Simulation summary

Crystal  Case  Method  Remark  Initial-state chemical shift of the Ga 1s binding energy from its mean in the defect-free film [eV]  Initial-state ΔBE(Ga 1s) vs. the same atom without the defect [eV]
glassy InGaZnO4  Ga atom (bonded to 4 O and 1 H; to 4 O without the defect; 1.75 Å from the defect) at an O vacancy holding two H (charge 0; as two H on metals; the missing O was bonded to 2 Ga and 1 Zn; nearest metals Ga at 1.9 Å, Zn at 2.1 Å, Ga at 2.5 Å, Ga at 3.1 Å and Zn at 3.4 Å)  r2SCAN meta-GGA  not checked against measurements; a learned potential made the glass; with the core hole its sign may differ  0.23  0.34